We ran DFT-r2SCAN on Zr$_{4}$Co$_{7}$Ge$_{6}$ [No. 229] and found that its density of states within about 0.4 eV of the Fermi level is 0.525 states/eV per atom. We ran optPBE-vdW on Pb4STe3 [P4/mmm] (+2% uniaxial strain along [001], other dimensions held) and found that its energy relative to the unstrained cell is 4.147 meV/atom and its uniaxial stress, positive in tension is 1.892 GPa. We ran SCAN on an atomically thin sheet of Sn$_{2}$SSe (+2.25% in-plane biaxial strain) and found that its electron affinity is 3.4 eV. We ran DFT-r2SCAN on MgHfNbC [No. 10] and found that its density of states within about 0.2 eV of the Fermi level is 0.605 states/eV per atom, its shear modulus (Hill average) is 64.54 GPa, its Young's modulus (Hill average) is 162.0 GPa, its Poisson's ratio (Hill average) is 0.255, its longitudinal speed of sound in a polycrystal is 5.104 km/s and its transverse speed of sound in a polycrystal is 2.928 km/s. We ran M11-L on K$_{2}$O$_{8}$IBr [No. 119] and found that its calculated smallest direct gap is 3.545 eV. When SrMgSCl$_{2}$ [No. 10] is calculated with rev-vdW-DF2, the hole mass (harmonic mean over directions) is 1.099 m_e. When ErZrCo$_{2}$ [No. 38] is calculated with MACE-MPA-0 (machine-learned potential), the shear modulus (Hill average) is 30.49 GPa, the Young's modulus (Hill average) is 82.96 GPa, the energy relative to the P4/mmm structure is 23.47 meV/atom, the Poisson's ratio (Hill average) is 0.361, the longitudinal speed of sound in a polycrystal is 3.999 km/s and the transverse speed of sound in a polycrystal is 1.867 km/s. When Mn$_{23}$C$_{6}$ [No. 225] (pressure: 3 GPa) is calculated with DFT-PBEsol (remark: doubtful), the net magnetic moment is 0.4 μB/atom. We ran PET-OMat-S (machine-learned potential) on BaPtS$_{3}$ [No. 194] and found that its formation energy is -1.0 eV/atom. We ran DFT-r2SCAN on Ti$_{3}$Rh [No. 63] and found that its density of states within about 0.2 eV of the Fermi level is 0.840 states/eV per atom, its shear modulus (Hill average) is 64.81 GPa, its Young's modulus (Hill average) is 170.4 GPa, its Poisson's ratio (Hill average) is 0.315, its longitudinal speed of sound in a polycrystal is 6.046 km/s and its transverse speed of sound in a polycrystal is 3.144 km/s. When K$_{3}$Ba$_{6}$SbP$_{2}$O$_{3}$ [No. 12] is calculated with DFT-HSE06, the formation energy is -1.5 eV/atom. We ran DFT-PBEsol on Mn$_{5}$B$_{3}$ [No. 140] and found that its lowest optical phonon at the zone centre (negative if imaginary) is 164.5 cm⁻¹. We ran rVV10 on 2H-tantalum disulphide (uniaxial strain ∥ [1$\bar{1}$00]: +2.4%) and found that its density of states within about 0.2 eV of the Fermi level is 0.846 states/eV per atom, its energy relative to the unstrained cell is 5.899 meV/atom and its uniaxial stress, positive in tension is 3.840 GPa. When MnGeO$_{2}$ [No. 36] (+2% equibiaxial strain in (010)) is calculated with r2SCAN+rVV10, the net magnetic moment is 0.0 μB/atom. When Ti$_{5}$In$_{4}$Al [No. 123] is calculated with MACE-MPA-0 (machine-learned potential), the elastic constant C44 is 85.92 GPa, the Poisson's ratio (Hill average) is 0.266, the longitudinal speed of sound in a polycrystal is 5.172 km/s, the transverse speed of sound in a polycrystal is 2.921 km/s and the elastic Debye temperature is 366.0 K. We ran DFT-r2SCAN on Bi3RuFe2O9 [C2/m] and found that its volume is 13 Å³/atom.